| formula | space group | case | functional | total magnetic moment per atom [μB per atom] |
|---|---|---|---|---|
| NdCoSb2 | P4/nmm, no. 129 | - | PBEsol+U | 0.97 |
| TaCo2Ni (100) surface | I-4m2, no. 119 | slab thickness = 9.0 Å | PBEsol | 0.37 |